## Cu2GeS3 [Imm2], Si substituting for Cu, 10% Si
r2SCAN results
density of states within about 0.4 eV of the Fermi level: 0.167 states/eV per atom

## SrRh₆SiAs₃ [P-6m2, hexagonal]
r2SCAN results
density of states within about 0.4 eV of the Fermi level: 0.431 states/eV per atom

## ZrNiSi [P63mc]
SevenNet-l3i5 (machine-learned potential) results
remark: doubtful: it relaxed to a cell whose proportions differ from the given one's by over 8%
elastic constant C44: 65.39 GPa
Poisson's ratio (Hill average): 0.315
longitudinal speed of sound in a polycrystal: 5.934 km/s
transverse speed of sound in a polycrystal: 3.083 km/s
elastic Debye temperature: 411.7 K

## La4Br5Cl [C2/m], (010) surface, 4.0 Å film
TM results
electron affinity: 2.3 eV

## MgTl₂SiTe₂Se₂ [C2, monoclinic]
HSEsol results
hole mass (harmonic mean over directions): 0.464 m_e

## SrMg₂Pt [R3m, rhombohedral], (11-20) surface plane, 13.8 Å slab
r2SCAN+SOC results
work function: 3.1 eV

## Sn5Si7 [Pmm2], neutral Si vacancy (site 3 of 7), 24-atom cell
mBEEF results
remark: doubtful
net spin moment of the cell: 0.203 μB
largest spin moment on one atom: 0.034 μB

## Ta₃W₃Mo₂ [Amm2, orthorhombic], Bi on the Ta site (next to 2 Mo, 2 Ta and 4 W), substituted fraction x = 1/12
r2SCAN+SOC results
density of states within about 0.4 eV of the Fermi level: 0.544 states/eV per atom

## Sr₂Pt₄GaAl₃ [C222, orthorhombic], La on the Sr site, substituted fraction x = 1/6
HSE06 results
remark: doubtful: it includes the strain energy of another functional's geometry
substitution energy: -0.8 eV

## cobalt pyroborate (Co₂B₂O₅) [P-1, triclinic]
HSE06 results
lattice constant a: 3.185 Å
lattice constant b: 6.164 Å
lattice constant c: 9.250 Å

## Sr₂SiF₈ [C2/m, monoclinic], (001) surface plane, 13.1 Å slab
sX-LDA results
calculated band gap: 7.8 eV

## FrNiBr3 [P63/mmc], neutral Ni vacancy, 30-atom cell
r2SCAN+rVV10 results
calculated widest gap near the Fermi level: 1.402 eV
calculated gap between filled and empty levels: 0.000 eV

## Pd₅Au [C2/m, monoclinic], (010) surface plane, 16.6 Å slab
optB88-vdW results
remark: doubtful: it includes the strain energy of another functional's geometry
surface energy: 1.8 J/m²

## NiPtBi₂ [P-3m1, trigonal], (11-20) surface plane, 6.4 Å slab
r2SCAN results
calculated band gap: 0.0 eV

## Al3PAsSb [P1]
HSE06+SOC results
calculated widest gap near the Fermi level: 1.185 eV
calculated gap between filled and empty levels: 1.185 eV

## Zr₆PtPd [I4/mmm, tetragonal]
HSE12s results
calculated band gap: 0.0 eV